Within hybrid DFT (HSE06), Hg$_3$Zn$_5$S$_4$Te$_4$ (space group Pm) (remark: doubtful) is found to have a computed largest spacing between adjacent energy levels near the Fermi level of 0.330 eV.
A (100) slab of CoCuAl intermetallic (space group P2$_1$/m) (t$_{film}$ = 11.5 Å) was studied in DFT (LDA), where its magnetic moment equals 0.41 μB/atom.
Within BEEF-vdW, a (001) slab of Mn$_3$Co$_2$ intermetallic (film thickness ca. 9 Å, Miller–Bravais indices {11-21} in the hexagonal parent, Ir substitution at the outermost Co positions) (remark: doubtful) is found to have a N(E) within ~0.2 eV of E$_F$ of 1.247 states/eV per atom, a spin polarisation of the electronic states near the Fermi level of 2.87 % and a largest on-site spin moment of 3.213 μB.
Within DFT (PBEsol), Sc$_\text{Al}^{0}$ in ScZnGaAl intermetallic (space group Pmmm) (32-atom supercell, referenced to the pure elements) is found to have a ΔE$_f$ of 0.58 eV.
Au$_\text{Hg}$ (4-fold site) in Cs$_5$Hg$_{19}$ intermetallic (space group I4/m) (1 of 19 replaced) was studied in DFT (LDA) (remark: doubtful: it includes the strain energy of another functional's geometry), where its energy of substitution equals 0.12 eV.
Within DFT (r2SCAN), Va$_\text{Y}^{0}$ in yttrium hafnium germanide YHfGe (space group P4/nmm) (24-atom supercell, referenced to the pure elements) is found to have a ΔE$_f$ of 3.75 eV.
Fe$_2$Pd$_7$ intermetallic (space group Fmmm) was studied in HSEsol, where its magnetic moment equals 1.04 μB/atom.
Within DFT (LDA), Cs$_2$Rh$_2$Se$_3$S (space group Cm) (remark: doubtful: it includes the strain energy of another functional's geometry) is found to have a ΔE$_f$ of -0.83 eV atom⁻¹.
Within r²SCAN0, a neutral K vacancy in K3AuSe2 (space group R-3c) (24-atom cell) is found to have a net spin magnetisation per cell of 1 μB.
Within GAM, a (001) slab of Ti$_2$NbPt$_3$ intermetallic (space group Imma) (t$_{film}$ = 17.7 Å) is found to have a workfunction of 4.11 eV.
Within r²SCAN+SOC, Li$_\text{Ag}$ in AgCu$_7$ intermetallic (space group Fmmm) (1 of 4 replaced) (remark: doubtful: it includes the strain energy of another functional's geometry) is found to have an energy of substitution of -0.50 eV.
Ge substituting for Al (4-fold site) in theta-Al2O3 (space group C2/m) (1 in 24) was studied in DFT (PBEsol), where its lattice parameter a equals 11.83 Å, its b lattice parameter equals 2.920 Å, its unit cell dimension c equals 5.694 Å, its mean distance between the dopant and its 4 nearest neighbours equals 1.886 Å and its atomic volume change ΔΩ/Ω$_0$ equals 1.057 %.
A (111) slab of La$_2$NiGa$_6$ intermetallic (space group Fm$\bar{3}$m) (t$_{film}$ = 5.1 Å) was studied in hybrid DFT (HSE06), where its N(E) within ~0.2 eV of E$_F$ equals 0.516 states/eV per atom.
Within AM05, Va$_\text{Y}^{0}$ in YSc$_3$Ni$_4$ intermetallic (space group R$\bar{3}$m) (32-atom simulation cell) is found to have a N(E) within ~0.4 eV of E$_F$ of 0.697 states/eV per atom.
H$_\text{i}^{0}$ in Y$_5$SbBi$_4$ (space group Immm) (30-atom supercell, referenced to the pure elements) was studied in DFT (LDA) (remark: doubtful: it includes the strain energy of another functional's geometry), where its ΔE$_f$ equals 0.62 eV.
Within r²SCAN+D3(BJ), Se$_\text{Pt}^{0}$ (next to 3 Se and 3 Te) in PtSeTe (space group P$\bar{3}$m1) (36-atom simulation cell) is found to have a N(E) within ~0.4 eV of E$_F$ of 0.324 states/eV per atom.
Cs$_\text{K}^{0}$ in cesium potassium cadmium phosphide Cs$_2$K$_2$CdP$_2$ (space group R$\bar{3}$m) (49-atom supercell, referenced to the pure elements) was studied in DFT (PBEsol), where its ΔE$_f$ equals 0.01 eV.
Al$_\text{Sn}$ (site 1 of 3) in bismuth tin arsenide Bi$_2$Sn$_3$As$_6$ (space group Cm) (1 of 9 replaced) was studied in DFT (PBEsol), where its N(E) within ~0.4 eV of E$_F$ equals 0.295 states/eV per atom.
Within DFT (r2SCAN), As substituting for Co in Co3Si (space group P63/mmc) (1 in 18) is found to have a N(E) within ~0.4 eV of E$_F$ of 1.005 states/eV per atom.
Within DFT (PBEsol), S$_\text{Sn}^{0}$ in a sheet of HfSnSSe$_3$ (24-atom simulation cell) (remark: doubtful) is found to have an EA of 5.45 eV.
Within DFT (PBEsol), Cd3Hg2SeTe4 (space group Cm) is found to have a volume of 33.1 Å³/atom.
the strontium titanium aluminum oxide Sr$_3$Ti$_2$AlO$_9$ (space group P$\bar{3}$m1) was studied in PBEsol+U, where its N(E) within ~0.4 eV of E$_F$ equals 0.368 states/eV per atom.
Ti$_2$InAl intermetallic (space group P4/mmm) was studied in PET-OMAD-S (machine-learned potential), where its incompressibility equals 108 GPa.
Within hybrid DFT (HSE06), SiO$_2$ (space group I4$_1$/amd) is found to have a lattice parameter a of 7.121 Å and a unit cell dimension c of 17.76 Å.
Within DFT (PBEsol), a (010) slab of zinc telluride ZnTe (space group Pmmn) (t$_{film}$ = 13.2 Å) is found to have an EA of 3.50 eV. Experiment gives ZnTe (zincblende, F-43m) an electron affinity of 3.53 eV (300 K).
the rubidium zinc germanide Rb$_2$ZnGe (space group Cmcm) was studied in PET-OMAD-S+D3(BJ) (machine-learned potential), where its Hill-averaged shear modulus G$_H$ equals 9.67 GPa, its modulus of elasticity (Hill average) equals 24.61 GPa, its Hill-averaged Poisson ratio equals 0.272, its longitudinal sound speed in the polycrystalline material equals 2.738 km s⁻¹, its S-wave velocity of the polycrystalline material equals 1.532 km s⁻¹ and its Debye temperature from elastic wave velocities equals 161.4 K.
FeIr$_4$Co$_3$ intermetallic (space group I4/mmm) was studied in SOGGA, where its N(E) within ~0.4 eV of E$_F$ equals 1.375 states/eV per atom, its spin polarisation of the electronic states near the Fermi level equals -4.60 % and its largest on-site spin moment equals 2.380 μB.
Within HISS, Ti$_6$SnGePt (space group P$\bar{6}$) is found to have a N(E) within ~0.4 eV of E$_F$ of 0.629 states/eV per atom and an excess enthalpy over a mechanical mixture of P$\bar{6}$2m Ti$_6$Ge$_2$Pt and P$\bar{6}$2m Ti$_6$Sn$_2$Pt of -8.217 meV atom⁻¹.
Within HSE12s, the Li$_4$OBr$_2$ (100) surface (space group I4/mmm) (t$_{film}$ = 7.8 Å) is found to have an EA of 1.52 eV.
A (10-10) film of La3Pt2NiSn3 (about 13 Å thick (on the ordered crystal's own axes), with Lu for the outermost La) was studied in DFT (r2SCAN), where its N(E) within ~0.2 eV of E$_F$ equals 0.503 states/eV per atom.
Fe$_\text{Ti}$ in LiNbO3-type ZnTiO$_3$ (1 of 8 replaced) was studied in DFT (r2SCAN), where its lattice parameter a equals 5.085 Å, its unit cell dimension c equals 13.71 Å, its mean distance between the dopant and its 3 nearest neighbours equals 1.871 Å and its atomic volume change ΔΩ/Ω$_0$ equals -0.661 %.
Sn$_6$SiGe$_3$ (space group Imm2) was studied in DFT (PBEsol), where its H$_V$ (empirical estimate) equals 3.903 GPa, its longitudinal sound speed in the polycrystalline material equals 3.963 km s⁻¹, its S-wave velocity of the polycrystalline material equals 2.187 km s⁻¹ and its Debye temperature from elastic wave velocities equals 235.0 K.